Compound & Method & Remark & Result \\
\hline
SiCl2F adsorbed on the Si-terminated CoSi2(111) surface & rev-vdW-DF2 & - & minimum adsorbate–surface Si–Co distance 2.29 Å; shortest bond between an Si atom of the adsorbate and an Si atom of the surface 2.92 Å; intramolecular F–Si bond length of the adsorbed species 1.62 Å; intramolecular Si–Cl bond length of the adsorbed species 2.09 Å \\
SiI on Co/Si-terminated CoSi(100) & rev-vdW-DF2 & some starts fell apart, so it may be short-lived & minimum adsorbate–surface Si–Co distance 2.35 Å; shortest bond between an Si atom of the adsorbate and an Si atom of the surface 2.52 Å; minimum adsorbate–surface I–Co distance 2.57 Å; intramolecular Si–I bond length of the adsorbed species 2.90 Å \\